{"compound": "Sr2ThNb2WO12", "space_group": "C2/c", "system": "temperature: 600", "method": "Boltzmann equation in r²SCAN", "average phonon linewidth-to-frequency ratio at 600 K from the Boltzmann transport equation with r2SCAN [%]": 10.33}
{"compound": "Ag5Mn4Ga5CrTe15", "space_group": "Cm", "system": "temperature: 600", "method": "Boltzmann equation in r²SCAN", "average phonon linewidth-to-frequency ratio at 600 K from the Boltzmann transport equation with r2SCAN [%]": 6.34}